Computed values

Within r2SCAN+rVV10, the lanthanum yttrium antimonide La2YSb3 (Immm, No. 71) is found to have a solar absorptance αs (opaque) of 61 %, a fraction of daylight transmitted by a 10-nm-thick film of 37 %, a spectral extent of optical hyperbolicity of 0.00 eV and an avg. Im ε_inter for λ from 800 to 2500 nm of 11.